DFT results

As measured, undoped ZnTiO3 (R-3) has a band gap of 3.1 eV. When P_O in LiNbO3-type zinc metatitanate in R3c (sublattice concentration 1/24) is calculated with r2SCAN+rVV10, the theoretical largest gap near E_F is 1.044 eV and the theoretical E_LUMO − E_HOMO is 1.044 eV.
When Va_Mg⁰ (next to 3 Ag, 1 Ga and 10 Mg) in trigonal Mg6Ag2Ga in P-3m1 (relative to the pure elements, supercell of 36 atoms) is calculated with DFT (PBEsol) (remark: doubtful), the energy of formation is 0.31 eV.
When orthorhombic GaAl7N8 in Fmm2 is calculated with DFT (LDA), the theoretical largest gap near E_F is 3.024 eV and the theoretical E_LUMO − E_HOMO is 3.024 eV.
When the (10-10) facet of hexagonal Y3Pd2Ga3Ge in P-62m (slab thickness = 12.7 Å) is calculated with DFT (LDA), the N(E) within ~0.2 eV of E_F is 0.504 states/eV per atom.
When Va_Ba⁰ in orthorhombic BaMgAl2Si in Imm2 (relative to the pure elements, supercell of 25 atoms) is calculated with DFT (PBEsol), the energy of formation is 2.96 eV.
When the (101) facet of tetragonal Nb4Sn3 in I4/mmm (slab thickness = 10.6 Å) is calculated with DFT (r2SCAN), the E_surf is 1.81 J/m2.
We ran DFT (r2SCAN) on the (11-20) facet of trigonal Hf2VCN2 in P3m1 (slab thickness = 7.9 Å) and found that its mean distance to the closest neighbouring atom is 2.044 Å, its height difference between the highest and lowest nuclei in the film is 6.303 Å and its minimum distance between any two atoms is 1.854 Å.
We ran SevenNet-l3i5 (machine-learned potential) on the (11-20) facet of hexagonal TiSe (titanium(II) selenide) in P-6m2 (slab thickness = 6.7 Å) and found that its E_surf is 0.90 J/m2.
When hexagonal GdAuSn in P63mc is calculated with DFT (r2SCAN), the N(E) within ~0.2 eV of E_F is 0.163 states/eV per atom, the spin polarisation in the vicinity of the Fermi level is 53.92 % and the maximum atom-resolved spin moment is 7.098 μ_B.
We ran HISS on a thin film exposing the (110) face of B4CO4 (about 12 Å thick, orientation given in the ordered crystal's axes, with selenium in place of the outermost oxygen) and found that its IP is 6.34 eV.
We ran DFT (PBEsol) on Va_In⁰ in orthorhombic In2GaAl4P7 in Imm2 (periodic cell with 28 atoms) and found that its maximum atom-resolved spin moment is 0.263 μ_B.
We ran WC on rhombohedral Zn3Tl2Se6 in R3 and found that its ΔE_f is -0.39 eV atom⁻¹.
We ran PBEsol+DMFT on Ti_V (7-fold site) in orthorhombic NiV2O6 (nickel(II) metavanadate) in Amm2 (sublattice concentration 1/8) and found that its largest lasting magnetic moment of any d shell in the paramagnetic regime is 1.799 μ_B and its maximum equal-time d-shell moment is 1.864 μ_B.
In experiments on AgCl (Fm-3m), the electron affinity is 3 eV. When the (100) surface of AgCl in P42/mnm (7.1 Å film) is calculated with HSE12, the E_vac − E_CBM is 3.73 eV.
We ran hybrid DFT (HSE06) on the (010) facet of monoclinic InAl3As3Sb in Cm (slab thickness = 10.4 Å) and found that its theoretical energy band gap is 1.38 eV.
We ran r2SCAN+rVV10 on trigonal TaPt3Se8 in P-3m1 and found that its N(E) within ~0.4 eV of E_F is 0.221 states/eV per atom.